Co2 N1 Si1 V3 (Fd3̄m) by r²SCAN → enthalpy of formation -0.77 eV/atom
B1 C2 Ta3(011̄2) (P3̄m1) by r²SCAN → work function Φ 3.80 eV
LuW2C3 (P63/mmc) by r²SCAN → r2SCAN logarithmically averaged phonon energy ħω_log 31.9 meV, intrinsic London penetration depth calculated with r²SCAN 58 nm, r2SCAN superconducting coherence length in the clean limit 69 nm, relative spread of the superconducting gap Δ_k across the Fermi surface in r2SCAN 42 %, λ⟨ω²⟩ (r2SCAN) 1454 meV²
La1 Mn2 Sn2 Sr1 (P4mm) by r²SCAN → shear modulus 32 GPa, E-modulus 79 GPa
Si2 Zr3 (P4/mbm) by r²SCAN → total magnetic moment per atom 0.00 Bohr magnetons per atom
Bi1 Ga1 O4 Sc1 (R3̄m) by r²SCAN → spectral width of the transparent region above the lowest plasmon frequency 0.29 eV, width of the photon-energy interval showing hyperbolic behaviour 1.35 eV, C* 22, CIE L* 52, CIELAB a* -16, CIELAB b* 15
Dy1 Ga1 Zn1 (P6₃mc) by r²SCAN → electrical resistivity at 300 K 19.6 uOhm cm
N3 Sc1 Zr3 (Cm), spin-orbit: if heavy by r²SCAN → ω_log (r2SCAN, with any SOC correction) 30.8 meV, London magnetic penetration depth of the defect-free crystal (r2SCAN plus any SOC correction) 72 nm, clean-limit coherence length (r2SCAN, with any SOC correction) 4286 nm, λ⟨ω²⟩ (r2SCAN, with any SOC correction) 525 meV²